DFT results

| Compound | Space group | Theory | Lattice parameter along the a axis [angstrom] | c-axis lattice parameter [angstrom] | Density [g/cc] | Mean distance to the closest neighbouring atom [angstrom] | experimental value |
|---|---|---|---|---|---|---|---|
| C40 CrSi2 | P6222 | r2SCAN meta-GGA | 4.366 | 6.316 | 5.167 | 2.453 | a = 4.42 Å (γ hP9), density = 5 g/cm³ (C40, pycnometry) |